Calculated properties

rhombohedral F6 Hg1 Sn1 in R-3, #148 was studied in r²SCAN, where its computed lowest direct bandgap equals 3.17 eV and its computed band-gap energy (incl. SOC) equals 3.02 eV.

Within HSE06, triclinic Li8 Nb2 O9 in P-1, #2 is found to have a computed lowest direct bandgap of 4.96 eV and a computed band-gap energy (incl. SOC) of 4.93 eV.

Within r²SCAN, LiCoS2 in P-3m1 is found to have a computed lowest direct bandgap of 1.31 eV.

orthorhombic Cs2 Mn1 Se4 Si1 in Fddd, #70 was studied in HSE06, where its computed lowest direct bandgap equals 3.27 eV.

tetragonal Cd2 Co1 F6 in P4_2/mnm, #136 was studied in r²SCAN+U, where its computed lowest direct bandgap equals 2.51 eV.

Within HSE06, RbBaVSe4 in P21/m is found to have a computed lowest direct bandgap of 1.99 eV and a computed band-gap energy (incl. SOC) of 1.91 eV.

Cu3NiO(PO4)2 in P21/c was studied in HSE06, where its computed lowest direct bandgap equals 3.62 eV.

Within HSE06, monoclinic Ga1 Nb1 O4 in P2/c, #13 is found to have a computed lowest direct bandgap of 4.80 eV and a computed band-gap energy (incl. SOC) of 4.67 eV.

Within HSE06, Rb2Li2ZrTe4 in C222 is found to have a computed lowest direct bandgap of 2.25 eV, a computed band-gap energy (incl. SOC) of 2.22 eV and a computed spin-orbit-corrected direct band-gap energy of 2.22 eV.

Within HSE06, monoclinic F7 La1 Pt1 in P2_1/c, #14 is found to have a computed lowest direct bandgap of 4.81 eV, a computed band-gap energy (incl. SOC) of 4.58 eV and a computed spin-orbit-corrected direct band-gap energy of 4.58 eV.

Na2PtTe2 in Cmc21 was studied in HSE06, where its computed lowest direct bandgap equals 2.06 eV, its computed band-gap energy (incl. SOC) equals 1.36 eV and its computed spin-orbit-corrected direct band-gap energy equals 1.90 eV.

Within r²SCAN+rVV10, triclinic C17H13CuIN3S in P-1, #2 is found to have a computed lowest direct bandgap of 1.34 eV and a computed band-gap energy (incl. SOC) of 1.30 eV.